hexagonal La2O3, pair made of a F dopant on an O site and a N dopant on an O site, charge -1, spin 1/2, on the O site with 6 La at a mean 2.73 Å and the O site with 4 La at a mean 2.39 Å, about Cs symmetry, nucleus: La with 1 N at 2.30 Å and 6 O at 2.38 to 2.83 Å, 6.69 Å from the atom with the most spin; hybrid DFT (HSE06) (remark: hardly checked against measurements for such a metal; this charge is never the stable one; the defect's images may have set the spin's place; the orbital term is left out, and may be large; the isotropic part lacks core polarization); principal ¹³⁹La hyperfine value (smallest in size): 29.8 MHz; principal ¹³⁹La hyperfine value (middle in size): 31.6 MHz; principal ¹³⁹La hyperfine value (largest in size): 31.8 MHz
HfZrO4 (Pc), La on Zr's site next to Ti on Hf's site, polar orthorhombic phase, Hf and Zr in alternate (001) planes, charge -2, spin 1/2, about C1 symmetry, nucleus: La with 8 O at 2.21 to 2.83 Å, part of the defect, 3.58 Å from the atom with the most spin; hybrid DFT (HSE06) (remark: hardly checked against measurements for such a metal; the isotropic part lacks core polarization); principal ¹³⁹La hyperfine value (smallest in size): -2.59 MHz; principal ¹³⁹La hyperfine value (middle in size): -3.19 MHz; principal ¹³⁹La hyperfine value (largest in size): -3.50 MHz